1. SiO2(101) (α-cristobalite, single SiOH: 4.9 nm⁻²), surface O atom (bonded to H and Si, and to Mn of the adsorbate; donating an H bond to O; 0.1 Å above the adsorbate-free surface's top heavy atom) beside the adsorbed product of the step O-Mn(EtCp)* + HCOOH → O-Mn(O2CH)* + EtCpH (earlier: Mn(EtCp)2 binds at O-H and loses EtCp as EtCpH), adsorbed at a surface density of 0.61 × 10¹⁴ per cm²: HSE06 ΔSCF on r2SCAN+rVV10 geometries (remark: its lab check passed, but had no case like this; the product may have lower forms) BE(O 1s) relative to E_vac of the surface prior to adsorption (single-line experimental calibration) 537.91 eV, ΔE_B(O 1s) relative to the substrate line -0.04 eV
2. a-Al2O3 with OH coverage of 7.2 nm⁻², O atom (bonded to C and Si; one of 3 alike) of intact adsorbed Si(OEt)4, adsorbed at a surface density of 0.45 × 10¹⁴ per cm²: HSE06 ΔSCF on r2SCAN+rVV10 geometries (remark: its lab check passed, but had no case like this; one small patch, and a learned potential made the glass; the surface is metastable, as it has a lower form) BE(O 1s) relative to E_vac of the surface prior to adsorption (single-line experimental calibration) 537.99 eV, ΔE_B(O 1s) relative to the substrate line 2.00 eV
3. amorphous InGaZnO4 with 6.9 OH per nm², surface O atom (bonded to Zn and Ga, and to Sn of the adsorbate; 0.5 Å below the adsorbate-free surface's top heavy atom) beside the adsorbed product of the step O-Sn(iPr)(NMe2)2* + H2O → O-Sn(iPr)(NMe2)(OH)* + HNMe2 (earlier: Sn(iPr)(NMe2)3 binds at O-H and loses NMe2 as HNMe2), coverage 0.86 per nm²: PBEsol ΔSCF on r2SCAN+rVV10 geometries (remark: its lab check passed, but had no case like this; one small patch, and a learned potential made the glass; the surface is metastable, as it has a lower form; the product may have lower forms) BE(O 1s) relative to E_vac of the surface prior to adsorption (single-line experimental calibration) 534.88 eV, ΔE_B(O 1s) relative to the substrate line 0.23 eV
4. clean p(2×2)-reconstructed Si0.5Ge0.5(100) surface with asymmetric dimers, O atom (in O3Ru; bonded to Ru, and to Si of the surface) of reacted RuO4 (split into ORu (on Ge and Si), 2 × O (on Ge and Si) and O (on Si)), adsorbed at a surface density of 0.82 × 10¹⁴ per cm²: r2SCAN ΔSCF on r2SCAN+rVV10 geometries (remark: its lab check passed, but had no case like this; one random arrangement of the alloy; other products may be lower) BE(O 1s) relative to E_vac of the surface prior to adsorption (single-line experimental calibration) 534.14 eV
5. β-Si3N4(0001) with 6.0 OH and 6.0 NH per nm², surface O atom (bonded to H and Si, and to Al of the adsorbate; donating an H bond to N; 0.1 Å below the adsorbate-free surface's top heavy atom) beside intact adsorbed AlMe3, coverage 0.67 per nm²: HSE06 ΔSCF on r2SCAN+rVV10 geometries (remark: its lab check passed, but had no case like this; the surface is metastable, as it has a lower form) BE(O 1s) relative to E_vac of the surface prior to adsorption (single-line experimental calibration) 538.43 eV
6. fluorinated monoclinic HfO2(001) surface with 7.6 bridging F atoms per nm², O atom (bonded to C, and to Hf of the surface) of intact adsorbed acetic acid, adsorbed at a surface density of 0.95 × 10¹⁴ per cm²: r2SCAN ΔSCF on r2SCAN+rVV10 geometries (remark: its lab check passed, but had no case like this; one of several forms of this termination; the surface is metastable, as it has a lower form) BE(O 1s) relative to E_vac of the surface prior to adsorption (single-line experimental calibration) 538.41 eV, ΔE_B(O 1s) relative to the substrate line 1.97 eV, O 1s BE shift from the substrate line (initial-state part only) 0.62 eV, final-state term of ΔE_B(O 1s) relative to the substrate peak 1.35 eV
7. Ru(0001)/a-SiO2/Ru(0001) stack with 1.1 extra O atoms per nm², O atom (bonded to 1 Si at 1.58 Å and 1 La at 2.25 Å with an angle of 110°; bonded to the added La; 3.5 Å into the amorphous SiO2 from the electrode's outer plane) at La on Si's site (2.8 Å into the amorphous SiO2 from the electrode's outer plane) in a stack: PBEsol ΔSCF on r2SCAN geometries (remark: atoms' shifts narrowly missed their lab check; one small model of the interface; the oxide's binding energies are probably too high) O 1s core-electron binding energy (CEBE) from the Fermi level, with one-line calibration to experiment 530.23 eV
8. hydroxylated bixbyite Y2O3(111), with 3.1 bridging OH per nm², O atom (in C2H3O2; bonded to C, and to 2 Y of the surface) of reacted acetic acid (split into C2H3O2 (on Y) and H (on O)), coverage 0.52 per nm²: PBEsol ΔSCF on r2SCAN+rVV10 geometries (remark: its lab check passed, but had no case like this; other products may be lower) BE(O 1s) relative to E_vac of the surface prior to adsorption (single-line experimental calibration) 535.92 eV, ΔE_B(O 1s) relative to the substrate line 2.77 eV
9. AlN(0001) with H2O adsorbed on a quarter of the first-layer Al atoms and OH on all the others, surface O atom (bonded to 2 H and Al; donating an H bond to Cl, donating an H bond to O; level with the adsorbate-free surface's top heavy atom) beside intact adsorbed AlCl3, adsorbed at a surface density of 1.00 × 10¹⁴ per cm²: PBEsol ΔSCF on r2SCAN+rVV10 geometries (remark: its lab check passed, but had no case like this; the slab has an unscreened polarization field; the surface is metastable, as it has a lower form; the slab's own field lowers the top's lines by roughly 0.55 eV against the substrate's; a bond of the surface opens) BE(O 1s) relative to E_vac of the surface prior to adsorption (single-line experimental calibration) 537.66 eV
10. clean Cu2O(111), surface O atom (bonded to Cu, and to C and Al of the adsorbate; 0.7 Å above the adsorbate-free surface's top heavy atom) beside reacted AlMe3 (split into CH3Al (on O), CH3 (on O) and CH3CuO (with CuO from the slab, with no bond to the surface)), adsorbed at a surface density of 0.81 × 10¹⁴ per cm²: HSE06 ΔSCF on r2SCAN+rVV10 geometries (remark: its lab check passed, but had no case like this; another termination may be more stable; the surface is metastable, as it has a lower form; includes a rearrangement of the slab; other products may be lower) BE(O 1s) relative to E_vac of the surface prior to adsorption (single-line experimental calibration) 536.85 eV, ΔE_B(O 1s) relative to the substrate line 1.18 eV
11. hydroxylated anatase TiO2(001), with 4.7 terminal OH per nm², O atom (bonded to C and Hf) of intact adsorbed Hf(OMe)4, coverage 0.78 per nm²: HSE06 ΔSCF on r2SCAN+rVV10 geometries (remark: its lab check passed, but had no case like this; the real surface's full reconstruction is left out) BE(O 1s) relative to E_vac of the surface prior to adsorption (single-line experimental calibration) 536.95 eV, ΔE_B(O 1s) relative to the substrate line 1.19 eV
12. bare monoclinic ZrO2(-111), O atom (in C2F3O2; bonded to C, and to Zr of the surface; one of 2 alike) of reacted CF3COOH (split into C2F3O2 (on Zr) and H (on O)), coverage 0.75 per nm²: HSE06 ΔSCF on r2SCAN+rVV10 geometries (remark: its lab check passed, but had no case like this; other products may be lower) BE(O 1s) relative to E_vac of the surface prior to adsorption (single-line experimental calibration) 537.43 eV, ΔE_B(O 1s) relative to the substrate line 2.26 eV
13. pristine rutile SnO2(110), O atom (in C5H7O2; bonded to C, and to Sn of the surface; one of 2 alike) of reacted acetylacetone (enol) (split into C5H7O2 (on Sn) and H (on O)), adsorbed at a surface density of 0.78 × 10¹⁴ per cm²: r2SCAN ΔSCF on r2SCAN+rVV10 geometries (remark: its lab check passed, but had no case like this; other products may be lower) BE(O 1s) relative to E_vac of the surface prior to adsorption (single-line experimental calibration) 537.73 eV, ΔE_B(O 1s) relative to the substrate line 0.79 eV, O 1s BE shift from the substrate line (initial-state part only) -0.01 eV, final-state term of ΔE_B(O 1s) relative to the substrate peak 0.80 eV
14. bare diamond(100), with symmetric dimers (2×1), O atom (bonded to C, and to C of the surface) of intact adsorbed acetic acid, coverage 0.99 per nm²: HSE06 ΔSCF on r2SCAN+rVV10 geometries (remark: a lower magnetic state wasn't used; at best metastable, as a reacted form is lower) BE(O 1s) relative to E_vac of the surface prior to adsorption (single-line experimental calibration) 537.22 eV
15. clean InP(110), O atom (bonded to Mo, and to In of the surface; one of 2 alike) of intact adsorbed MoO2Cl2, adsorbed at a surface density of 0.68 × 10¹⁴ per cm²: HSE06 ΔSCF on r2SCAN+rVV10 geometries (remark: its lab check passed, but had no case like this; less sure, as electrons probably drifted into a level that the hole pulls down) BE(O 1s) relative to E_vac of the surface prior to adsorption (single-line experimental calibration) 535.80 eV
16. GaN(0001) with H2O adsorbed on a quarter of the first-layer Ga atoms and OH on all the others, surface O atom (bonded to 2 H and Ga; donating 2 H bonds to O; level with the adsorbate-free surface's top heavy atom) beside reacted hexafluoroacetylacetone (enol) (split into C5HF6O2 (with no bond to the surface) and H (on O)), adsorbed at a surface density of 0.95 × 10¹⁴ per cm²: r2SCAN ΔSCF on r2SCAN+rVV10 geometries (remark: its lab check passed, but had no case like this; the slab has an unscreened polarization field; the surface is metastable, as it has a lower form; the slab's own field lowers the top's lines by roughly 0.2 eV against the substrate's; other products may be lower) BE(O 1s) relative to E_vac of the surface prior to adsorption (single-line experimental calibration) 537.56 eV
17. bare Cu(100) slab, O atom (in CO; bonded to C) of reacted Mo(CO)6 (split into C5MoO5 (on Cu) and CO (on Cu)), adsorbed at a surface density of 0.99 × 10¹⁴ per cm²: r2SCAN ΔSCF on r2SCAN+rVV10 geometries (remark: its lab check passed, but had no case like this; other products may be lower) O 1s core-level binding energy (CLBE, Fermi-level reference, aligned to one measured peak) 530.76 eV
18. clean β-Ga2O3(010) surface, surface O atom (bonded to H and 2 Ga; 0.1 Å below the adsorbate-free surface's top heavy atom) beside reacted AsH3 (split into AsH2 (on Ga) and H (on O)), adsorbed at a surface density of 0.73 × 10¹⁴ per cm²: HSE06 ΔSCF on r2SCAN+rVV10 geometries (remark: its lab check passed, but had no case like this; the surface is metastable, as it has a lower form; other products may be lower) BE(O 1s) relative to E_vac of the surface prior to adsorption (single-line experimental calibration) 538.48 eV, ΔE_B(O 1s) relative to the substrate line 2.18 eV
19. bare θ-TaN(0001), ending in Ta, O atom (bonded to 3 Ta of the surface) of reacted HCOOH (split into CH2O (on Ta) and O (on Ta)), coverage 1.12 per nm²: r2SCAN ΔSCF on r2SCAN+rVV10 geometries (remark: its lab check passed, but had no case like this; the surface is metastable, as it has a lower form; other products may be lower) O 1s core-level binding energy (CLBE, Fermi-level reference, aligned to one measured peak) 530.42 eV
20. bare Al(111) slab, O atom (bonded to H and C, and to Al of the surface) of intact adsorbed HCOOH, adsorbed at a surface density of 0.91 × 10¹⁴ per cm²: RPBE ΔSCF on r2SCAN+rVV10 geometries (remark: its lab check passed, but had no case like this) O 1s core-level binding energy (CLBE, Fermi-level reference, aligned to one measured peak) 533.23 eV
21. hydroxylated (0001) slab of wurtzite ZnO (bridging OH: 5.6 nm⁻²), surface O atom (bonded to H and Zn, and to Zr of the adsorbate; donating an H bond to O; 0.6 Å above the adsorbate-free surface's top heavy atom) beside the adsorbed product of the step O-H* + ZrCp(NMe2)3 → O-Zr(C5H5)(NMe2)2* + HNMe2, adsorbed at a surface density of 0.92 × 10¹⁴ per cm²: HSE06 ΔSCF on r2SCAN+rVV10 geometries (remark: its lab check passed, but had no case like this; the slab has an unscreened polarization field; the slab's own field lowers the top's lines by roughly 0.2 eV against the substrate's; the product may have lower forms) BE(O 1s) relative to E_vac of the surface prior to adsorption (single-line experimental calibration) 533.68 eV, ΔE_B(O 1s) relative to the substrate line 0.56 eV
22. bare Ru(0001) slab, O atom (bonded to C and Si) of intact adsorbed Si(nPr)(OMe)3, adsorbed at a surface density of 0.63 × 10¹⁴ per cm²: PBEsol ΔSCF on r2SCAN+rVV10 geometries (remark: its lab check passed, but had no case like this) O 1s core-level binding energy (CLBE, Fermi-level reference, aligned to one measured peak) 533.04 eV
23. amorphous Al2O3 between Mo(110) electrodes with 6.2 more O per nm², O atom (bonded to 3 Al at 1.76 to 2.01 Å; 3.5 Å from the defect's centre; 3.5 Å into the amorphous Al2O3 from the electrode's outer plane) at La on Al's site (2.4 Å into the amorphous Al2O3 from the electrode's outer plane) in a stack: LAK ΔSCF on r2SCAN geometries (remark: atoms' shifts narrowly missed their lab check; one small model of the interface; the stack has a lower, rebuilt form; the oxide's binding energies are probably too high) O 1s core-electron binding energy (CEBE) from the Fermi level, with one-line calibration to experiment 531.91 eV